With rev-vdW-DF2, we obtain for Te substituting for S in WMo3S2Se6 (P-6m2) (1 in 6) a calculated largest gap near E_F of 0.629 eV and a calculated HOMO-LUMO gap of 0.629 eV.